Calculated properties

formula, symmetry, functional, result, experiment
smirnite (Bi₂O₂(TeO₃)), -, r2SCAN+rVV10 shifted to the HSE06 gap, n_∞ 2.25; clamped-ion dielectric permittivity ε(∞) 5.06; refractive index at 589 nm 2.34; long-wavelength Δn 0.047; optical anisotropy Δn (589 nm) 0.056; Abbe number (ν_d) 19, "refractive index 2.46 (smirnite, at 589 nm, greatest principal value)"
HfTiCu2Ge4, P4mm, DFT-r2SCAN, C11 217 GPa; C12 91.8 GPa; C13 88.9 GPa; C33 187 GPa; C44 90.2 GPa; C66 95.7 GPa, -
LaY₂Ni, Cmcm, DFT-r2SCAN, main component V_zz of the EFG tensor at La -9.04 ×10²¹ V/m²; La-site field-gradient asymmetry parameter 0.64; size of the La NMR quadrupolar coupling C_Q 45.0 MHz; highest nuclear quadrupole resonance frequency of lanthanum 9.24 MHz; main component V_zz of the EFG tensor at Y -1.55 ×10²¹ V/m²; Y-site field-gradient asymmetry parameter 0.54, -
Sr₂CoCuP₂, P-6m2, DFT-r2SCAN, largest on-site spin moment (sphere-integrated) 1.65 Bohr magnetons, -